DFT results

atomic H adsorbed on Al-terminated θ-CuAl2(001) precovered with 4.1 C2H5 per nm², periodic surface cell of 1.46 square nanometres by rev-vdW-DF2 (remark: the surface itself rearranges) => d(H_ads–Al_surf), shortest 1.65 angstrom